DFT (LDA) predicts that a sheet of SnBiSbTe4 has an EA of 4.51 eV. DFT (r2SCAN) gives an isolated sheet of ZrTiS$_2$Se$_2$ an EA of 5.48 eV. DFT-PBE gives an isolated sheet of BiSbS$_3$ (-1.6% biaxial strain in its plane) (remark: doubtful) an EA of 5.11 eV. RPBE predicts that a sheet of Mo2SeTe3 (-0.5% uniaxial strain in its plane, at right angles to a shortest lattice vector) (remark: doubtful) has an EA of 3.44 eV.